IrI2F2 in Cmmm by rev-vdW-DF2 => density ρ 7.89 g/cm³, energy relative to competing phases -44 meV per atom, density of states at the Fermi level 0.29 per eV per atom
Ni2BeSi2 in P-3m1 by PBEsol => density ρ 5.43 g/cm³, density of states at the Fermi level 0.22 per eV per atom
LiYTl2 in Fm-3m by r2SCAN => density ρ 8.63 g/cm³, energy relative to competing phases 3 meV per atom, atomisation energy per atom 2.85 eV atom⁻¹, density of states at the Fermi level 0.27 per eV per atom
Ti7Fe16AlSi8 in Fm-3m by r2SCAN => density ρ 6.87 g/cm³, energy relative to competing phases 11 meV per atom, atomisation energy per atom 5.12 eV atom⁻¹, density of states at the Fermi level 0.33 per eV per atom